Computed values

compound  case  functional  remark  result
AlCl/Mo(111)  surface cell area 1.2 nm²  rev-vdW-DF2  not checked against measurements  average chemisorption or physisorption energy per adsorbate at 9.2 per nm², negative if bound -3.11 eV; average chemisorption or physisorption energy per adsorbate at 10.8 per nm², negative if bound -2.96 eV; average chemisorption or physisorption energy per adsorbate at 11.6 per nm², negative if bound -2.79 eV
CH2CHCHCH2/Ir(211)  surface cell area 1.09 nm²  rev-vdW-DF2  -  average chemisorption or physisorption energy per adsorbate at 0.9 per nm², negative if bound -3.38 eV; average chemisorption or physisorption energy per adsorbate at 1.8 per nm², negative if bound -3.33 eV; average chemisorption or physisorption energy per adsorbate at 2.7 per nm², negative if bound -2.91 eV; average chemisorption or physisorption energy per adsorbate at 3.7 per nm², negative if bound -2.44 eV